Relaxed structures from a DFT study of Te on S's site beside a vacancy of S in the same plane in free-standing monolayer 2H-WS2

They can include metastable forms and reference structures, such as a clean host or a free molecule. Learned potentials proposed many of the starting structures, and made any amorphous part.

A slab (S70TeW36, charge +2), relaxed in r2SCAN+rVV10:
107
Lattice="19.0199 0 0 -9.5099 16.4717 0 0 0 19" pbc="T T F"
S -1.577 4.568 7.654
S 14.281 4.594 7.718
S -3.18 7.301 7.724
S 0.012 7.289 7.737
S 3.151 1.829 7.808
S 6.335 1.832 7.779
S 9.508 1.829 7.765
S 12.675 1.826 7.75
S 15.879 1.83 7.756
S 1.574 4.591 7.763
S 4.758 4.577 7.775
S 7.925 4.58 7.775
S 11.101 4.587 7.764
S 3.17 7.328 7.77
S 6.344 7.331 7.781
S 9.516 7.327 7.781
S 12.678 7.327 7.77
S -4.758 10.06 7.781
S -1.591 10.059 7.762
S 1.585 10.062 7.775
S 4.761 10.072 7.785
S 7.926 10.074 7.796
S 11.094 10.076 7.795
S -6.351 12.815 7.806
S -3.18 12.813 7.785
S -0.001 12.806 7.776
S 3.171 12.81 7.785
S 6.345 12.821 7.798
S 9.513 12.819 7.812
S -7.945 15.574 7.835
S -4.771 15.558 7.802
S -1.596 15.553 7.777
S 1.583 15.556 7.77
S 4.77 15.559 7.787
S 7.932 15.564 7.825
S -0.025 1.837 7.867
W -3.109 5.456 9.244
W 6.338 0.008 9.344
W 12.684 0.003 9.326
W 7.934 2.744 9.331
W 4.75 2.75 9.342
W 11.099 2.756 9.317
W 14.271 2.76 9.289
W -1.622 2.857 9.306
W -0.069 5.45 9.273
W 3.175 5.501 9.327
W 6.341 5.503 9.336
W 9.512 5.488 9.333
W 12.707 5.489 9.316
W -1.582 8.196 9.294
W 1.573 8.23 9.327
W 4.746 8.235 9.339
W 7.936 8.234 9.346
W 11.102 8.24 9.343
W 14.271 8.212 9.325
W -3.169 10.976 9.335
W -0.012 10.965 9.329
W 3.171 10.973 9.342
W -1.581 13.719 9.337
W 1.581 13.733 9.336
W -0.007 16.469 9.329
W 3.172 0.005 9.377
W 15.846 0.023 9.357
W 1.583 2.794 9.367
W -6.328 10.972 9.355
W 6.338 10.992 9.354
W 9.505 10.978 9.362
W -7.927 13.735 9.378
W -4.762 13.72 9.357
W 4.745 13.727 9.351
W 7.926 13.724 9.371
W 9.486 16.466 9.415
S 14.349 4.576 10.842
S -3.124 7.236 10.847
S 6.347 1.84 10.898
S 9.521 1.833 10.885
S 12.691 1.849 10.869
S 3.182 1.855 10.917
S 15.825 1.907 10.871
S 1.539 4.639 10.873
S 4.752 4.585 10.894
S 7.93 4.575 10.892
S 11.119 4.576 10.88
S -0.049 7.248 10.854
S 3.158 7.324 10.891
S 6.339 7.323 10.9
S 9.52 7.313 10.901
S 12.697 7.305 10.89
S -4.735 10.037 10.898
S -1.588 10.025 10.877
S 1.568 10.051 10.891
S 4.749 10.063 10.905
S 7.92 10.06 10.913
S 11.103 10.058 10.913
S -6.333 12.8 10.923
S -3.162 12.8 10.902
S -0.001 12.8 10.892
S 3.157 12.809 10.902
S 6.325 12.813 10.919
S 9.509 12.805 10.931
S 7.886 15.548 10.94
S -7.917 15.558 10.946
S -4.742 15.557 10.918
S -1.582 15.555 10.896
S 1.583 15.566 10.89
S 4.742 15.573 10.903
Te -0.075 1.974 11.346

A slab (S70TeW36, charge +1, net moment 1 μB), relaxed in r2SCAN+rVV10:
107
Lattice="19.0199 0 0 -9.5099 16.4717 0 0 0 19" pbc="T T F"
S -1.578 4.57 7.657
S 14.278 4.595 7.721
S -3.181 7.301 7.727
S 0.012 7.29 7.739
S 3.152 1.829 7.808
S 6.335 1.831 7.781
S 9.507 1.829 7.767
S 12.674 1.826 7.751
S 15.88 1.83 7.759
S 1.574 4.591 7.764
S 4.757 4.578 7.776
S 7.926 4.58 7.776
S 11.1 4.586 7.765
S 3.171 7.329 7.771
S 6.344 7.33 7.782
S 9.514 7.327 7.782
S 12.677 7.327 7.772
S -4.759 10.061 7.781
S -1.591 10.06 7.763
S 1.585 10.062 7.775
S 4.76 10.072 7.786
S 7.927 10.073 7.796
S 11.094 10.074 7.796
S -6.35 12.815 7.806
S -3.181 12.812 7.786
S -0.002 12.807 7.777
S 3.171 12.81 7.785
S 6.344 12.819 7.798
S 9.512 12.819 7.812
S -7.945 15.573 7.834
S -4.772 15.559 7.803
S -1.596 15.553 7.779
S 1.583 15.554 7.771
S 4.769 15.559 7.787
S 7.933 15.564 7.824
S -0.026 1.836 7.866
W -3.11 5.454 9.247
W 6.338 0.006 9.347
W 9.505 -0.001 9.332
W 12.682 0.004 9.329
W 7.931 2.745 9.335
W 4.753 2.752 9.344
W 11.099 2.754 9.32
W 14.271 2.76 9.291
W -1.623 2.86 9.308
W -0.069 5.452 9.274
W 3.172 5.504 9.329
W 6.341 5.5 9.339
W 9.515 5.49 9.336
W 12.704 5.491 9.32
W -1.584 8.198 9.296
W 1.575 8.227 9.329
W 4.749 8.237 9.342
W 7.932 8.235 9.349
W 11.101 8.238 9.346
W 14.272 8.214 9.328
W -3.17 10.973 9.337
W -0.009 10.967 9.331
W 3.168 10.975 9.344
W -1.584 13.72 9.34
W 1.581 13.73 9.338
W 3.169 0.005 9.379
W 15.847 0.019 9.359
W 1.583 2.791 9.368
W -6.331 10.972 9.357
W 6.338 10.988 9.356
W 9.507 10.979 9.364
W -7.927 13.732 9.379
W -4.76 13.722 9.36
W 4.747 13.729 9.352
W 7.923 13.724 9.372
W 9.488 16.466 9.416
S 14.347 4.576 10.847
S 6.347 1.839 10.902
S 9.52 1.833 10.889
S 12.691 1.849 10.873
S 3.183 1.855 10.92
S 15.826 1.906 10.873
S 1.538 4.638 10.876
S 4.75 4.586 10.899
S 7.93 4.576 10.897
S 11.118 4.576 10.886
S -3.125 7.237 10.851
S -0.048 7.25 10.858
S 3.159 7.325 10.896
S 6.339 7.323 10.904
S 9.519 7.314 10.906
S 12.696 7.306 10.895
S -4.737 10.038 10.902
S -1.588 10.026 10.88
S 1.569 10.05 10.896
S 4.748 10.064 10.909
S 7.921 10.061 10.918
S 11.102 10.058 10.918
S -6.333 12.8 10.926
S -3.163 12.799 10.906
S -0.002 12.8 10.897
S 3.158 12.809 10.906
S 6.325 12.811 10.922
S 9.508 12.805 10.934
S 7.887 15.545 10.944
S -4.744 15.556 10.922
S -1.582 15.555 10.901
S 1.584 15.564 10.894
S 4.742 15.573 10.908
S -7.918 15.554 10.951
Te -0.074 1.969 11.343

A slab (S70TeW36), relaxed in r2SCAN+rVV10:
107
Lattice="19.0199 0 0 -9.5099 16.4717 0 0 0 19" pbc="T T F"
S -1.577 4.573 7.659
S 14.277 4.598 7.727
S -3.181 7.302 7.731
S 0.011 7.295 7.738
S 3.155 1.832 7.808
S 6.334 1.832 7.784
S 9.505 1.833 7.771
S 12.674 1.828 7.755
S 15.88 1.83 7.765
S 1.576 4.591 7.762
S 4.756 4.582 7.778
S 7.927 4.583 7.78
S 11.099 4.586 7.769
S 3.174 7.333 7.772
S 6.344 7.329 7.785
S 9.512 7.329 7.786
S 12.678 7.329 7.775
S -4.761 10.063 7.783
S -1.589 10.064 7.765
S 1.585 10.062 7.776
S 4.758 10.075 7.788
S 7.928 10.075 7.798
S 11.094 10.074 7.798
S -6.349 12.817 7.808
S -3.18 12.813 7.788
S -0.004 12.81 7.779
S 3.172 12.812 7.787
S 6.343 12.818 7.801
S 9.511 12.821 7.813
S -7.944 15.573 7.835
S -4.773 15.562 7.805
S -1.594 15.557 7.783
S 1.583 15.554 7.776
S 4.766 15.56 7.789
S 7.934 15.567 7.826
S -0.029 1.84 7.867
W 9.508 0.003 9.337
W 12.679 0.007 9.334
W 4.756 2.757 9.347
W 7.926 2.75 9.339
W 11.098 2.752 9.325
W 14.272 2.763 9.296
W -1.626 2.867 9.313
W -3.108 5.454 9.252
W -0.063 5.458 9.269
W 3.166 5.511 9.33
W 6.34 5.496 9.344
W 9.518 5.494 9.341
W 12.699 5.495 9.324
W -4.745 8.218 9.331
W -1.587 8.202 9.298
W 1.575 8.223 9.33
W 4.754 8.242 9.344
W -3.17 10.97 9.34
W -0.004 10.971 9.335
W 3.163 10.979 9.347
W -1.587 13.724 9.344
W 1.581 13.726 9.342
W 3.163 0.009 9.382
W 6.337 0.004 9.351
W 15.847 0.013 9.362
W 1.584 2.789 9.369
W 7.927 8.239 9.353
W 11.101 8.236 9.35
W -6.335 10.976 9.36
W 6.337 10.984 9.359
W 9.511 10.983 9.367
W -7.927 13.73 9.381
W -4.756 13.726 9.362
W 4.75 13.733 9.356
W 7.919 13.727 9.374
W 9.492 16.469 9.418
S 6.345 1.84 10.907
S 9.518 1.837 10.895
S 3.184 1.86 10.923
S 12.692 1.851 10.878
S 15.826 1.905 10.877
S 1.536 4.639 10.879
S 4.746 4.591 10.903
S 7.93 4.58 10.903
S 11.118 4.576 10.892
S 14.347 4.579 10.852
S -3.124 7.239 10.856
S -0.048 7.252 10.861
S 3.161 7.329 10.901
S 6.337 7.323 10.909
S 9.516 7.317 10.911
S 12.697 7.31 10.901
S -4.739 10.041 10.907
S -1.585 10.028 10.883
S 1.57 10.049 10.9
S 4.746 10.066 10.914
S 7.922 10.064 10.922
S 11.102 10.059 10.922
S -6.332 12.803 10.929
S -3.163 12.799 10.91
S -0.003 12.802 10.902
S 3.16 12.811 10.91
S 6.326 12.811 10.926
S 9.506 12.808 10.937
S 7.889 15.546 10.948
S -4.747 15.56 10.926
S -1.581 15.558 10.905
S 1.584 15.563 10.899
S 4.741 15.574 10.914
S -7.917 15.553 10.955
Te -0.073 1.969 11.341

A slab (S70TeW36), relaxed in HSE06:
107
Lattice="18.9535 0 0 -9.4768 16.4142 0 0 0 19" pbc="T T F"
S -1.572 4.556 7.668
S 14.228 4.584 7.731
S -3.17 7.275 7.735
S 0.013 7.268 7.742
S 3.144 1.826 7.811
S 6.313 1.825 7.786
S 9.472 1.826 7.773
S 12.63 1.821 7.758
S 15.826 1.823 7.769
S 1.571 4.576 7.766
S 4.739 4.565 7.781
S 7.899 4.567 7.782
S 11.06 4.57 7.772
S 3.163 7.307 7.776
S 6.322 7.303 7.788
S 9.479 7.303 7.789
S 12.634 7.302 7.778
S -4.744 10.027 7.785
S -1.583 10.028 7.767
S 1.58 10.026 7.779
S 4.741 10.039 7.79
S 7.901 10.04 7.8
S 11.055 10.038 7.8
S -6.327 12.772 7.809
S -3.169 12.768 7.789
S -0.003 12.765 7.781
S 3.161 12.767 7.79
S 6.321 12.773 7.803
S 9.477 12.775 7.815
S -7.918 15.519 7.838
S -4.757 15.508 7.807
S -1.589 15.502 7.784
S 1.577 15.499 7.778
S 4.751 15.505 7.792
S 7.907 15.512 7.83
S -0.03 1.833 7.87
W 6.315 0.003 9.348
W 9.475 0.002 9.334
W 12.635 0.006 9.331
W 4.74 2.746 9.345
W 7.899 2.74 9.337
W 11.06 2.742 9.323
W 14.222 2.753 9.295
W -1.622 2.852 9.314
W -3.098 5.436 9.253
W -0.061 5.439 9.269
W 3.155 5.491 9.33
W 6.318 5.477 9.342
W 9.485 5.474 9.339
W 12.655 5.475 9.323
W -4.729 8.189 9.33
W -1.581 8.173 9.297
W 1.57 8.193 9.329
W 4.737 8.213 9.343
W 11.062 8.207 9.348
W -3.159 10.932 9.337
W -0.004 10.932 9.332
W 3.153 10.94 9.345
W -1.582 13.675 9.341
W 1.576 13.677 9.34
W 3.153 0.009 9.38
W 15.792 0.012 9.361
W 1.58 2.779 9.367
W 7.899 8.21 9.351
W -6.313 10.937 9.357
W 6.315 10.945 9.357
W 9.478 10.944 9.364
W -7.899 13.681 9.378
W -4.74 13.678 9.36
W 4.734 13.684 9.354
W 7.891 13.678 9.372
W 9.459 16.411 9.418
S 14.294 4.562 10.848
S 6.323 1.832 10.9
S 9.485 1.83 10.888
S 12.648 1.843 10.871
S 3.174 1.852 10.916
S 15.768 1.896 10.873
S 1.532 4.621 10.875
S 4.73 4.574 10.897
S 7.903 4.563 10.896
S 11.078 4.56 10.886
S -3.114 7.217 10.851
S -0.047 7.229 10.856
S 3.15 7.303 10.896
S 6.316 7.297 10.903
S 9.483 7.291 10.904
S 12.652 7.284 10.895
S -4.722 10.006 10.899
S -1.579 9.993 10.876
S 1.564 10.014 10.894
S 4.73 10.03 10.907
S 7.894 10.028 10.916
S 11.063 10.023 10.915
S -6.309 12.757 10.922
S -3.152 12.753 10.902
S -0.003 12.756 10.894
S 3.149 12.766 10.904
S 6.304 12.765 10.919
S 9.473 12.763 10.93
S -7.888 15.498 10.949
S -4.73 15.504 10.919
S -1.575 15.503 10.898
S 1.578 15.508 10.891
S 4.724 15.517 10.907
S 7.861 15.49 10.942
Te -0.07 1.958 11.332

A slab (S70TeW36, charge -1, net moment 1 μB), relaxed in r2SCAN+rVV10:
107
Lattice="19.0199 0 0 -9.5099 16.4717 0 0 0 19" pbc="T T F"
S -1.568 4.582 7.661
S 1.618 4.571 7.735
S 14.258 4.589 7.723
S -3.176 7.295 7.746
S 0.012 7.33 7.719
S 3.159 1.824 7.813
S 6.335 1.824 7.788
S 9.498 1.825 7.774
S 12.657 1.817 7.751
S 15.871 1.828 7.774
S 4.771 4.576 7.773
S 7.93 4.579 7.782
S 11.094 4.583 7.771
S 3.184 7.338 7.761
S 6.352 7.331 7.785
S 9.517 7.33 7.793
S 12.681 7.328 7.785
S -4.758 10.059 7.797
S -1.592 10.06 7.776
S 1.587 10.073 7.774
S 4.763 10.082 7.79
S 7.934 10.08 7.807
S 11.098 10.076 7.812
S -6.349 12.817 7.826
S -3.183 12.809 7.803
S -0.008 12.808 7.787
S 3.173 12.817 7.793
S 6.346 12.825 7.812
S 9.512 12.827 7.83
S -1.599 15.55 7.791
S 1.576 15.548 7.781
S -4.775 15.557 7.819
S 4.766 15.562 7.798
S 7.933 15.575 7.843
S -0.04 1.856 7.9
S -7.946 15.578 7.851
W 0 5.472 9.225
W 12.67 0.002 9.338
W 7.924 2.746 9.342
W 11.089 2.746 9.326
W 4.76 2.753 9.349
W 14.245 2.752 9.296
W 17.334 2.898 9.336
W 15.883 5.395 9.258
W 3.179 5.509 9.317
W 6.345 5.495 9.342
W 9.517 5.491 9.345
W 12.693 5.486 9.329
W -4.741 8.211 9.339
W -1.579 8.196 9.304
W 1.582 8.229 9.316
W 4.759 8.244 9.34
W -0.004 10.97 9.34
W 3.165 10.981 9.349
W 1.578 13.723 9.349
W -0.006 16.469 9.342
W 3.166 0.01 9.395
W 6.337 0 9.361
W 15.84 0.019 9.374
W 19.001 0.003 9.432
W 1.603 2.797 9.371
W 7.931 8.24 9.357
W 11.103 8.233 9.36
W -6.331 10.974 9.376
W -3.168 10.967 9.354
W 6.34 10.988 9.366
W 9.514 10.986 9.38
W -7.925 13.735 9.398
W -4.755 13.724 9.379
W -1.589 13.72 9.356
W 4.749 13.735 9.364
W 7.918 13.733 9.388
S -0.026 7.242 10.849
S 6.345 1.839 10.913
S 9.513 1.833 10.898
S 12.675 1.843 10.881
S 3.187 1.863 10.929
S 15.795 1.913 10.899
S 1.553 4.648 10.872
S 4.75 4.593 10.899
S 7.929 4.577 10.905
S 11.113 4.57 10.896
S 14.326 4.554 10.871
S -3.122 7.206 10.853
S 3.164 7.328 10.887
S 6.338 7.323 10.908
S 9.516 7.314 10.916
S 12.7 7.302 10.906
S -4.734 10.032 10.92
S -1.58 10.018 10.89
S 1.574 10.044 10.899
S 4.747 10.064 10.914
S 7.922 10.064 10.929
S 11.103 10.056 10.934
S -6.331 12.802 10.945
S -3.161 12.794 10.925
S -0.003 12.796 10.91
S 3.159 12.809 10.916
S 6.324 12.812 10.936
S -4.745 15.559 10.94
S -1.581 15.555 10.915
S 1.579 15.559 10.905
S 4.734 15.575 10.922
S 9.505 12.811 10.951
S -7.918 15.562 10.971
S 7.887 15.557 10.961
Te -0.087 1.995 11.339

A slab (S70TeW36, charge -1, net moment 1 μB), relaxed in HSE06:
107
Lattice="18.9535 0 0 -9.4768 16.4142 0 0 0 19" pbc="T T F"
S -1.563 4.568 7.67
S 1.615 4.553 7.739
S 14.206 4.575 7.726
S 0.011 7.307 7.723
S 3.148 1.818 7.817
S 6.313 1.818 7.792
S 9.464 1.82 7.777
S 12.613 1.811 7.754
S 15.818 1.822 7.778
S 4.754 4.56 7.777
S 7.902 4.564 7.785
S 11.055 4.568 7.775
S -3.166 7.272 7.751
S 3.173 7.313 7.766
S 6.33 7.306 7.788
S 9.483 7.306 7.796
S 12.636 7.304 7.789
S -4.742 10.026 7.801
S -1.587 10.026 7.78
S 1.582 10.04 7.778
S 4.746 10.047 7.793
S 7.906 10.046 7.81
S 11.058 10.041 7.816
S -6.328 12.773 7.829
S -3.172 12.765 7.806
S -0.008 12.764 7.791
S 3.162 12.773 7.797
S 6.324 12.78 7.815
S 9.479 12.782 7.833
S -4.759 15.503 7.822
S -1.594 15.496 7.795
S 1.571 15.495 7.784
S 4.751 15.509 7.802
S 7.906 15.52 7.847
S -0.04 1.848 7.9
S -7.919 15.524 7.854
W 0.005 5.455 9.225
W 9.47 -0.001 9.341
W 12.626 0.003 9.336
W 4.744 2.744 9.348
W 7.897 2.738 9.341
W 11.05 2.737 9.324
W 14.196 2.744 9.294
W 17.276 2.884 9.335
W 15.823 5.38 9.257
W 3.168 5.49 9.317
W 6.323 5.477 9.342
W 9.483 5.473 9.344
W 12.648 5.469 9.328
W -4.727 8.184 9.339
W -1.575 8.17 9.305
W 1.577 8.202 9.316
W 4.743 8.216 9.339
W -0.004 10.933 9.339
W 3.155 10.944 9.348
W 1.573 13.676 9.348
W 3.155 0.01 9.394
W 6.315 0.001 9.36
W 15.786 0.02 9.374
W 18.934 0.002 9.431
W 1.597 2.786 9.37
W 7.902 8.212 9.356
W 11.063 8.206 9.359
W -6.311 10.937 9.374
W -3.158 10.929 9.353
W 9.48 10.948 9.379
W 6.317 10.95 9.365
W -7.898 13.687 9.397
W -4.739 13.677 9.377
W -1.584 13.673 9.355
W 4.733 13.688 9.363
W 7.89 13.685 9.388
S -3.115 7.185 10.849
S -0.024 7.22 10.845
S 6.323 1.834 10.907
S 9.48 1.828 10.892
S 12.631 1.838 10.875
S 3.177 1.857 10.924
S 15.738 1.909 10.893
S 14.274 4.538 10.866
S 1.549 4.632 10.869
S 4.733 4.578 10.894
S 7.902 4.562 10.899
S 11.073 4.555 10.89
S 3.153 7.304 10.882
S 6.316 7.298 10.903
S 9.482 7.289 10.911
S 12.654 7.278 10.901
S -4.719 9.998 10.915
S -1.575 9.985 10.885
S 1.569 10.01 10.894
S 4.73 10.03 10.909
S 7.894 10.029 10.924
S 11.063 10.021 10.928
S -6.31 12.758 10.94
S -3.151 12.751 10.919
S -0.003 12.753 10.905
S 3.147 12.766 10.91
S 6.301 12.768 10.93
S 9.472 12.766 10.945
S -4.729 15.506 10.934
S -1.576 15.502 10.909
S 1.573 15.506 10.899
S 4.717 15.522 10.916
S -7.89 15.507 10.965
S 7.859 15.501 10.956
Te -0.084 1.984 11.33

A slab (S70TeW36, charge -2), relaxed in r2SCAN+rVV10:
107
Lattice="19.0199 0 0 -9.5099 16.4717 0 0 0 19" pbc="T T F"
S -1.572 4.592 7.663
S 1.647 4.574 7.73
S 14.234 4.58 7.733
S 0.023 7.327 7.727
S 3.169 1.82 7.809
S 6.337 1.821 7.797
S 9.492 1.821 7.786
S 12.642 1.808 7.76
S 15.857 1.828 7.795
S 4.78 4.578 7.782
S 7.931 4.58 7.796
S 11.088 4.581 7.786
S -3.176 7.285 7.764
S 3.195 7.345 7.769
S 6.357 7.335 7.8
S 9.518 7.333 7.811
S 12.681 7.328 7.803
S -4.757 10.058 7.812
S -1.591 10.053 7.787
S 1.59 10.075 7.785
S 4.767 10.089 7.807
S 7.936 10.087 7.828
S 11.099 10.079 7.833
S -6.35 12.819 7.843
S -3.183 12.804 7.817
S -0.009 12.805 7.801
S 3.174 12.818 7.812
S 6.348 12.833 7.834
S -1.601 15.545 7.804
S 1.572 15.543 7.795
S -4.774 15.554 7.832
S 4.764 15.565 7.819
S -0.06 1.883 7.947
S 9.511 12.835 7.853
S -7.949 15.587 7.866
S 7.93 15.589 7.868
W 0.029 5.449 9.204
W 11.08 2.741 9.34
W 14.216 2.741 9.312
W 15.857 5.349 9.275
W 3.188 5.512 9.323
W 12.684 5.482 9.345
W -1.567 8.189 9.311
W 1.587 8.231 9.321
W 3.169 0.014 9.407
W 12.66 0 9.355
W 15.831 0.028 9.398
W 19.004 0.013 9.449
W 4.762 2.748 9.356
W 7.922 2.745 9.354
W 1.643 2.818 9.371
W 17.255 2.948 9.377
W 6.348 5.496 9.356
W 9.515 5.49 9.361
W -4.739 8.21 9.352
W 4.764 8.249 9.354
W 7.933 8.243 9.375
W 11.104 8.234 9.378
W -6.328 10.976 9.393
W -3.165 10.962 9.368
W -0.004 10.966 9.352
W 3.164 10.981 9.366
W 6.341 10.994 9.385
W 9.515 10.991 9.4
W -7.923 13.744 9.416
W -4.754 13.723 9.394
W -1.59 13.716 9.37
W 1.575 13.72 9.365
W 4.746 13.738 9.385
W 7.916 13.745 9.411
W -3.172 16.47 9.373
W -0.011 16.465 9.356
S -0.017 7.214 10.843
S 6.343 1.838 10.924
S 9.505 1.829 10.912
S 12.655 1.836 10.901
S 3.193 1.865 10.942
S 15.761 1.918 10.941
S 14.305 4.537 10.901
S 4.752 4.59 10.91
S 7.927 4.575 10.918
S 11.105 4.566 10.912
S 1.559 4.653 10.884
S -3.119 7.187 10.857
S 3.167 7.331 10.894
S 6.34 7.323 10.923
S 9.517 7.314 10.933
S 12.704 7.301 10.921
S -4.729 10.029 10.937
S -1.577 10.006 10.9
S 1.571 10.039 10.913
S 4.748 10.067 10.93
S 7.924 10.068 10.948
S -3.161 12.79 10.94
S -0.006 12.79 10.925
S 3.155 12.808 10.934
S -1.585 15.551 10.928
S 1.571 15.554 10.921
S 4.726 15.577 10.943
S 11.106 10.058 10.951
S -6.329 12.805 10.962
S 6.324 12.819 10.956
S 9.507 12.819 10.97
S -7.916 15.574 10.988
S -4.744 15.56 10.953
S 7.889 15.574 10.981
Te -0.094 2.031 11.337

A slab (S70TeW36, charge -2, net moment 2 μB), relaxed in r2SCAN+rVV10:
107
Lattice="19.0199 0 0 -9.5099 16.4717 0 0 0 19" pbc="T T F"
S 12.666 1.824 7.747
S 15.852 1.817 7.743
S -1.582 4.567 7.667
S 1.601 4.569 7.738
S 14.254 4.581 7.708
S -3.179 7.332 7.711
S 0.005 7.323 7.715
S 3.163 1.825 7.8
S 6.338 1.827 7.779
S 9.5 1.828 7.766
S 4.761 4.575 7.77
S 7.927 4.579 7.776
S 11.094 4.581 7.761
S 3.173 7.331 7.762
S 6.344 7.327 7.779
S 9.512 7.327 7.782
S 12.679 7.329 7.768
S -4.759 10.07 7.777
S -1.59 10.072 7.759
S 1.583 10.068 7.767
S 4.756 10.075 7.782
S 7.929 10.075 7.794
S 11.096 10.075 7.795
S -6.346 12.819 7.806
S -3.179 12.818 7.785
S -0.006 12.815 7.775
S 3.169 12.813 7.782
S 6.342 12.818 7.796
S 9.512 12.821 7.81
S -7.937 15.571 7.83
S -4.768 15.559 7.802
S -1.595 15.556 7.781
S 1.577 15.552 7.77
S 4.76 15.556 7.78
S 7.934 15.567 7.819
S -0.006 1.827 7.854
W -3.14 5.476 9.227
W -0.027 5.473 9.237
W 6.34 0.002 9.35
W 9.507 0.001 9.334
W 12.671 0.004 9.326
W 15.84 0.013 9.347
W 4.761 2.749 9.34
W 7.926 2.746 9.336
W 11.092 2.745 9.318
W 14.264 2.759 9.283
W 17.387 2.821 9.292
W 3.166 5.502 9.315
W 6.34 5.493 9.337
W 9.516 5.491 9.335
W 12.698 5.488 9.31
W -4.739 8.223 9.318
W -1.588 8.211 9.288
W 1.569 8.227 9.313
W 4.751 8.24 9.334
W 7.926 8.237 9.347
W 11.102 8.235 9.342
W -3.168 10.978 9.335
W -0.006 10.979 9.328
W 3.161 10.979 9.34
W -1.587 13.725 9.342
W 1.578 13.727 9.338
W 4.747 13.731 9.349
W 3.173 0.006 9.378
W 1.596 2.785 9.356
W -6.334 10.978 9.356
W 6.336 10.984 9.353
W 9.512 10.983 9.362
W -7.924 13.73 9.378
W -4.753 13.728 9.361
W 7.918 13.728 9.367
W 9.5 16.468 9.408
S 14.346 4.58 10.844
S 6.346 1.838 10.905
S 9.516 1.835 10.892
S 12.69 1.849 10.866
S 3.184 1.857 10.913
S 15.822 1.898 10.871
S 1.536 4.638 10.871
S 4.743 4.587 10.894
S 7.929 4.578 10.897
S 11.119 4.573 10.884
S -3.125 7.241 10.852
S -0.045 7.249 10.85
S 3.153 7.324 10.882
S 6.334 7.321 10.9
S 9.517 7.316 10.903
S 12.703 7.306 10.884
S -4.736 10.041 10.9
S -1.584 10.03 10.873
S 1.567 10.047 10.891
S 4.743 10.063 10.904
S 7.921 10.063 10.915
S 11.103 10.057 10.916
S -6.33 12.803 10.927
S -3.162 12.8 10.909
S -0.003 12.803 10.899
S 3.158 12.81 10.904
S 6.325 12.811 10.918
S 9.505 12.81 10.931
S -4.743 15.559 10.926
S -1.58 15.557 10.904
S 1.582 15.562 10.895
S 4.738 15.574 10.904
S 7.889 15.553 10.933
S -7.915 15.556 10.951
Te -0.081 1.974 11.333

A slab (S70TeW36), relaxed in rev-vdW-DF2:
107
Lattice="19.0394 0 0 -9.5197 16.4886 0 0 0 19" pbc="T T F"
S -1.579 4.575 7.644
S 12.687 1.829 7.74
S 1.578 4.595 7.747
S 14.292 4.603 7.712
S -3.184 7.309 7.716
S 0.012 7.302 7.723
S -1.59 10.074 7.749
S 3.157 1.834 7.792
S 6.341 1.833 7.767
S 9.515 1.834 7.755
S 15.898 1.831 7.751
S 4.761 4.586 7.761
S 7.935 4.587 7.763
S 11.11 4.59 7.752
S 3.177 7.341 7.755
S 6.351 7.336 7.768
S 9.522 7.336 7.769
S 12.692 7.336 7.759
S -4.765 10.074 7.766
S 1.587 10.072 7.76
S 4.763 10.085 7.771
S 7.936 10.085 7.781
S 11.106 10.084 7.781
S -6.355 12.83 7.791
S -3.183 12.826 7.771
S -0.004 12.823 7.763
S 3.175 12.825 7.771
S 6.35 12.831 7.784
S 9.52 12.834 7.796
S -7.953 15.589 7.818
S -4.779 15.578 7.789
S -1.596 15.572 7.766
S 1.584 15.57 7.759
S 4.772 15.576 7.773
S 7.942 15.583 7.81
S -0.03 1.842 7.851
W 6.344 0.003 9.347
W 9.518 0.002 9.333
W 12.692 0.006 9.33
W 4.761 2.759 9.343
W 7.935 2.753 9.335
W 11.11 2.754 9.322
W 14.287 2.765 9.293
W -1.628 2.867 9.313
W -3.111 5.459 9.251
W -0.062 5.462 9.268
W 3.171 5.515 9.326
W 6.347 5.502 9.339
W 9.528 5.499 9.337
W 12.712 5.499 9.321
W -4.749 8.227 9.328
W -1.588 8.21 9.295
W 1.577 8.231 9.327
W 7.935 8.248 9.348
W 11.112 8.244 9.346
W 4.759 8.25 9.34
W -3.173 10.982 9.336
W -0.004 10.982 9.331
W 3.167 10.99 9.344
W -1.589 13.738 9.34
W 1.583 13.74 9.339
W 3.167 0.009 9.378
W 15.862 0.013 9.359
W 19.023 -0.002 9.415
W 1.585 2.791 9.365
W -6.341 10.987 9.356
W 6.344 10.995 9.355
W 9.521 10.994 9.362
W -7.935 13.744 9.376
W -4.761 13.74 9.358
W 4.755 13.746 9.352
W 7.927 13.741 9.37
S 6.351 1.841 10.915
S 9.528 1.838 10.903
S 3.187 1.861 10.931
S 12.705 1.852 10.887
S 15.841 1.904 10.888
S 1.54 4.644 10.888
S 4.751 4.595 10.912
S 7.938 4.584 10.911
S 11.129 4.581 10.901
S 14.36 4.583 10.862
S -3.128 7.248 10.866
S -0.047 7.26 10.871
S 3.165 7.336 10.909
S 6.344 7.33 10.918
S 9.526 7.325 10.919
S 12.71 7.317 10.909
S -1.586 10.038 10.892
S -4.744 10.052 10.916
S 1.572 10.059 10.909
S 4.752 10.076 10.922
S 7.93 10.074 10.931
S 11.113 10.069 10.93
S -6.338 12.816 10.938
S -3.166 12.812 10.919
S -0.003 12.814 10.911
S 3.163 12.823 10.919
S 6.333 12.823 10.935
S 9.516 12.821 10.946
S -4.752 15.575 10.935
S -1.583 15.573 10.914
S 1.585 15.579 10.908
S 4.745 15.588 10.923
S -7.925 15.569 10.964
S 7.897 15.562 10.957
Te -0.072 1.969 11.356
